Ag5CuGe2 (Pmm2), Zn substituting for Ge (site 1 of 2), 25% Zn
functional: PBEsol
N(E) within ~0.4 eV of E_F: 0.299 states/eV per atom

SrCaSbI (P4/mmm), (1 1 0) slab, 13.2 Å thick
functional: PBE+D4
E_vac − E_VBM: 3.55 eV